wurtzite aluminum monophosphide by GGA-PBE => atomic volume 20.9 Å³/atom
YBa2Cu3O7 [Pmmm], +2.25% shear strain between [010] and [100] by PW91 => average DOS within approximately ±0.4 eV of the Fermi level 0.323 states/eV per atom
phosgenite-type Pb2CO3Br2, 2.5 GPa by r²SCAN => calculated minimum vertical band gap 3.248 eV
elemental silicon-II by revPBE+D3(BJ) => average DOS within approximately ±0.2 eV of the Fermi level 0.347 states/eV per atom, mean carrier speed at the Fermi energy 12.53 10⁵ m/s
tetragonal LaTaO4 (lanthanum orthotantalate) [P-4m2] by GGA-PBE => formation energy -2.92 eV atom⁻¹
cubic double perovskite Sr2ZnMoO6, 2 GPa by GGA-PBEsol => ⟨d_NN⟩ 2.089 Å
orthorhombic ordered Hf0.25Zr0.25Ti0.5O2 [Pmm2] by HSE => calculated minimum vertical band gap 3.742 eV
hexagonal IrCo7 [P-6m2], (0001)-plane biaxial strain: +3%, cell clamped out of plane by GGA-PBE => average DOS within approximately ±0.2 eV of the Fermi level 1.044 states/eV per atom, DOS spin polarization near E_F -39.02 %, max. atomic spin moment m_s 1.711 μB